DFT results

crystal & symmetry & system & theory & result \\
\hline
NaVF$_6$ & Fm$\bar{3}$m & element: K & derived from the filling of voids (a learned potential's choice of filling) & K insertion capacity 118 mAh/g \\
FeHPO3 & Pnma & - & r2SCAN+U & largest site-resolved magnetic moment 3.47 μ_B; magnetisation μ$_{0M}$ 0.00 T; energetic preference for ferromagnetism over the lowest-lying alternative ordering -9 meV per magnetic atom \\
lutetium orthoaluminate perovskite & - & - & G0W0@r2SCAN, before the exciton & calculated fundamental gap from G0W0 without electron–hole interaction 8.75 eV \\
CaHfF$_6$ & P3 & - & r²SCAN & net magnetization 0.00 μ_B/atom \\
chalcopyrite beryllium silicon nitride & - & - & AFQMC on cohesion (against r2SCAN) & auxiliary-field quantum Monte Carlo correction to the cohesive energy -0.01 eV per atom \\
CaGa2Se4 & Cccm & - & a fit to the RPA's screening (on r2SCAN's bands) & reciprocal screening length 1.21 Å⁻¹ \\
Cs$_2$P$_4$S$_{11}$ & P1 & - & r2SCAN+rVV10 & crystallographic density D$_x$ 2.80 g/cc; formation energy ΔE$_{cp}$ relative to the most competing phases 33 meV per atom; energy of cohesion 3.47 eV per atom \\
LiZrPtIn & F$\bar{4}$3m & - & optB86b-vdW & crystallographic density D$_x$ 9.87 g/cc \\
B2 HfCo & Pm$\bar{3}$m & - & r2SCAN+rVV10 & largest site-resolved magnetic moment 1.42 μ_B; magnetisation μ$_{0M}$ 0.36 T; magnitude of the spin polarization at the Fermi level 63 %; energetic preference for ferromagnetism over the lowest-lying alternative ordering 33.5 meV per magnetic atom \\
LiCr$_2$Be$_3$ & P6$_3$/mmc & - & r²SCAN & volume per atom 10.5 Å³ per atom \\
TaVC$_2$ & I4$_1$/amd & - & r²SCAN & net magnetization 0.00 μ_B/atom \\
Cr$_2$SiO$_5$ & C2/c & - & r2SCAN+U & net magnetization 0.00 μ_B/atom \\
MnO & Cmmm & - & r2SCAN+U & calculated E$_g$^dir 0.90 eV \\
NaBaFeRhO$_6$ & R3 & - & r2SCAN+U & volume per atom 12.1 Å³ per atom \\
Co2NiSi6 & P-3m1 & - & GGA-PBE & shear modulus of elasticity 71 GPa; modulus of elasticity 187 GPa \\
Mn3V2O8 & R-3m & double counting: following, kelvin: 600 & PBEsol+DMFT at 600 K, paramagnetic & PM-phase electronic gap within DMFT 2.8 eV; DMFT long-time local moment along one axis in the paramagnetic state, maximum over sites 4.8 μ_B; largest unscreened (instantaneous) local moment along one axis within DMFT 4.82 μ_B \\
PdHg$_2$Pb$_2$ & P4/mnc & no spin & r²SCAN & volume per atom 25.6 Å³ per atom \\
Np2Rh2Sn & P4/mbm & - & GGA-PBE & formation enthalpy -0.36 eV per atom \\
InAlP2 & Cm & - & r²SCAN & r2SCAN-calculated ε$_{inf}$ 8.30 \\
BaCaP$_2$S$_6$ & P2$_1$ & - & GGA-PBE & calculated E$_g$^dir 3.05 eV \\
RbHg$_3$ & R$\bar{3}$m & - & r²SCAN & volume per atom 33.0 Å³ per atom \\
Ca$_3$ZnCoO$_6$ & R$\bar{3}$c & - & r2SCAN+U & volume per atom 11.3 Å³ per atom \\
NaMnCl$_4$ & R$\bar{3}$ & - & r2SCAN+U & formation enthalpy -1.50 eV per atom \\
RuOCl$_3$ & P4$_2$/mnm & - & r2SCAN+rVV10 & calculated energy gap 0.33 eV \\